Compound; Space group; Theory; Result
InGaSSe; Pm; HSE06+D3; Ga–neighbour distance averaged over the 4 closest atoms 2.438 angstrom
AlGa3GeO8; Cm; DFT (r2SCAN); "Ga–neighbour distance averaged over the 4 closest atoms 1.874 angstrom; Al–neighbour distance averaged over the 4 closest atoms 1.903 angstrom"
CaGa4O7; C2/c; DFT (r2SCAN); Ga–neighbour distance averaged over the 4 closest atoms 1.845 angstrom
Al4Ga4P3As4Sb; Pm; hybrid DFT (HSE06); "Ga–neighbour distance averaged over the 4 closest atoms 2.455 angstrom; Al–neighbour distance averaged over the 4 closest atoms 2.451 angstrom"
Sr2Ru4GaGeAs2; Amm2; DFT (r2SCAN); Ga–neighbour distance averaged over the 4 closest atoms 2.468 angstrom
Al3GaO6; Cm; DFT (r2SCAN); "Ga–neighbour distance averaged over the 4 closest atoms 1.956 angstrom; Al–neighbour distance averaged over the 4 closest atoms 1.811 angstrom"
Ca4AlGa3O10; Fmm2; hybrid DFT (HSE06); Ga–neighbour distance averaged over the 4 closest atoms 1.924 angstrom
In3GaS4Te2; Cm; DFT (r2SCAN); "Ga–neighbour distance averaged over the 4 closest atoms 2.389 angstrom; In–neighbour distance averaged over the 4 closest atoms 2.576 angstrom"
Al7GaP3As4Sb; Pm; hybrid DFT (HSE06); "Ga–neighbour distance averaged over the 4 closest atoms 2.429 angstrom; Al–neighbour distance averaged over the 4 closest atoms 2.458 angstrom"
Al3GaTiO8; Cm; hybrid DFT (HSE06); "Ga–neighbour distance averaged over the 4 closest atoms 1.952 angstrom; Al–neighbour distance averaged over the 4 closest atoms 1.812 angstrom"
In3GaAlAs2Sb3; Cm; DFT (r2SCAN); "Ga–neighbour distance averaged over the 4 closest atoms 2.614 angstrom; In–neighbour distance averaged over the 4 closest atoms 2.746 angstrom"
Al3GaN3P; Cm; DFT (r2SCAN); "Ga–neighbour distance averaged over the 4 closest atoms 2.044 angstrom; Al–neighbour distance averaged over the 4 closest atoms 2.029 angstrom"
In4AlGaN6; Pm; hybrid DFT (HSE06); "Ga–neighbour distance averaged over the 4 closest atoms 1.985 angstrom; Al–neighbour distance averaged over the 4 closest atoms 1.943 angstrom"
InAl2GaPSb3; Cm; DFT (r2SCAN); "Ga–neighbour distance averaged over the 4 closest atoms 2.606 angstrom; Al–neighbour distance averaged over the 4 closest atoms 2.609 angstrom"
InAlGaAs2Sb; Cm; DFT (r2SCAN); "Ga–neighbour distance averaged over the 4 closest atoms 2.557 angstrom; Al–neighbour distance averaged over the 4 closest atoms 2.553 angstrom"
In2Ga2SSe3; Cm; HSE06+D3; Ga–neighbour distance averaged over the 4 closest atoms 2.475 angstrom
SrAlGaS4; I222; hybrid DFT (HSE06); Ga–neighbour distance averaged over the 4 closest atoms 2.286 angstrom
SrGa4S7; C2/c; hybrid DFT (HSE06); Ga–neighbour distance averaged over the 4 closest atoms 2.284 angstrom
GeAlGaO4; Cc; DFT (r2SCAN); "Ga–neighbour distance averaged over the 4 closest atoms 1.844 angstrom; Al–neighbour distance averaged over the 4 closest atoms 1.764 angstrom"
Al2Ga2TiO8; C2/m; hybrid DFT (HSE06); "Ga–neighbour distance averaged over the 4 closest atoms 1.962 angstrom; Al–neighbour distance averaged over the 4 closest atoms 1.766 angstrom"
Ag2Ga2SeTe3; C2; hybrid DFT (HSE06); Ga–neighbour distance averaged over the 4 closest atoms 2.589 angstrom
Ga3BAsBi3; Cm; DFT (r2SCAN); "Ga–neighbour distance averaged over the 4 closest atoms 2.675 angstrom; B–neighbour distance averaged over the 4 closest atoms 2.343 angstrom"
In2Al3GaP6; P1; DFT (r2SCAN); Ga–neighbour distance averaged over the 4 closest atoms 2.373 angstrom
AlGa5Te6; Cm; r²SCAN+D3(BJ); "Ga–neighbour distance averaged over the 4 closest atoms 2.609 angstrom; Al–neighbour distance averaged over the 4 closest atoms 2.621 angstrom"